Computed values

baddeleyite (zirconium dioxide), Zr-site Ga, charge state -1, free-carrier scattering neglected, directionally averaged / HSE06 (partly with r2SCAN force constants) + T-matrix and Boltzmann transport (remark: the same calculation in r2SCAN missed its lab check on dopants that give free carriers; the defect's scattering is probably a little low; the host's anharmonic force constants fit less well than usual) / concentration of defects at which the phonon thermal conductivity at 300 K falls by 10%: 6.5e+19 per cm³